Simulation summary

formula, symmetry, case, functional, remark, result
ordered InAs0.75P0.25, P-43m, holes, r2SCAN + SOC, "The undoped crystal's own electrons and holes change the coefficient by 10 μV/K or more up to 10¹⁸ per cm³ at 600 K and up to 10¹⁹ at 900 K, and the second set's often at heavier doping and lower temperature too. Those values, of which some even have their sign reversed, hang on the gap, and on giving electrons and holes the same relaxation time. r2SCAN usually makes a gap too narrow. HSE06 gives these bands a gap of 0.57 eV", "highest power factor over relaxation time (with a coefficient of at least 100 microvolt per K, 300 K) 6.4 ×10¹⁰ W/(m K² s); highest power factor over relaxation time (with a coefficient of at least 100 microvolt per K, 600 K) 30 ×10¹⁰ W/(m K² s)"
Ba5BiSbO2, P4/mmm, holes, HSE06 + SOC, -, highest power factor over relaxation time (300 K) 3.5 ×10¹⁰ W/(m K² s); highest power factor over relaxation time (600 K) 11 ×10¹⁰ W/(m K² s); highest power factor over relaxation time (900 K) 19 ×10¹⁰ W/(m K² s)